DFT results

Within DFT (r2SCAN), an O atom (bonded to 2 In and 2 Zn; 3.62 Å from the defect) at an O vacancy with one H 4.4 Å away (charge +1; as H on metal; the missing O was bonded to 2 Ga and 1 Zn; the metals nearest to the vacant site are Ga at 1.8 Å, Ga at 2.0 Å, Zn at 2.7 Å, Zn at 2.9 Å and Zn at 3.2 Å) in amorphous InGaZnO₄ cooled from the melt at 3 K/ps (remark: not checked against measurements; a learned potential made the glass; without the cell's charged background, about 0.2 eV higher per unit of positive charge; with the core hole its sign may differ) is found to have an initial-state O 1s core-level binding energy shift relative to the O average in the defect-free film of -0.09 eV and an initial-state O 1s core-level binding energy shift relative to the same atom in the defect-free structure of 0.10 eV. An O atom (bonded to 4 Zn; 3.72 Å from the defect) at an O vacancy (charge +2; the missing O was bonded to 1 Ga and 3 Zn; nearest metals Zn at 1.8 Å, Zn at 2.1 Å, Zn at 2.3 Å, Ga at 2.5 Å and Zn at 3.2 Å) in a-Ga-Zn-O (cation ratio Ga:Zn = 1:5) was studied in DFT (r2SCAN) (remark: not checked against measurements; a learned potential made the glass; without the cell's charged background, about 0.2 eV higher per unit of positive charge; with the core hole its sign may differ), where its initial-state O 1s core-level binding energy shift relative to the O average in the defect-free film equals -0.29 eV and its initial-state O 1s core-level binding energy shift relative to the same atom in the defect-free structure equals -0.05 eV. Within DFT (r2SCAN), an O atom (of a hydroxyl; neighbours Ga at 1.89 Å (which has 5 O), Zn at 1.95 Å (4 O); H at 0.968 Å; 0.97 Å from the defect) at interstitial H (charge +1; as a hydroxyl; nearest metals Zn at 2.4 Å, Ga at 2.4 Å, Ga at 2.6 Å, Zn at 2.6 Å and Ga at 2.8 Å) in a-Ga-Zn-O (cation ratio Ga:Zn = 2:1) (remark: not checked against measurements; a learned potential made the glass; includes a lasting rearrangement of the glass; without the cell's charged background, about 0.2 eV higher per unit of positive charge; with the core hole its sign may differ) is found to have an initial-state O 1s core-level binding energy shift relative to the O average in the defect-free film of 0.30 eV and an initial-state O 1s core-level binding energy shift relative to the same atom in the defect-free structure of 1.01 eV. An O atom (bonded to 1 In and 2 Ga; 2.84 Å from the defect) at interstitial H (charge +1; as a hydroxyl; nearest metals Ga at 2.4 Å, Ga at 2.5 Å, In at 3.0 Å, Ga at 3.2 Å and Ga at 3.3 Å) in a-In-Ga-O (cation ratio In:Ga = 1:2) was studied in DFT (r2SCAN) (remark: not checked against measurements; a learned potential made the glass; includes a lasting rearrangement of the glass; without the cell's charged background, about 0.2 eV higher per unit of positive charge; with the core hole its sign may differ), where its initial-state O 1s core-level binding energy shift relative to the O average in the defect-free film equals -0.67 eV and its initial-state O 1s core-level binding energy shift relative to the same atom in the defect-free structure equals -0.02 eV.